{"formula": "potassium hafnium lead sulfide KHf2PbS6", "sg": "#15", "xc": "PBEsol", "electronic density of states near the Fermi level (within about 0.4 eV) [states/eV per atom]": 0.477}
{"formula": "hafnium molybdenum germanide Hf2MoGe2", "sg": "#127", "xc": "PET-OMat-S (machine-learned potential)", "volume [Å^3/atom]": 17.6}